We ran DFT (PBEsol) on NiPt<sub>2</sub>Si<sub>3</sub> in #160 and found that its volume is 15 Å³ per atom.